Simulation summary

1. diffusion of the pair of substitutional Ti and a vacancy on Al sites along the Σ5 (310)[001] symmetric tilt grain boundary in L12 Al3Sc: r²SCAN (remark: not checked against measurements; not relaxed in its magnetic state) E_segr vs the same defect in bulk Al3Sc (<0 = bound) -2.34 eV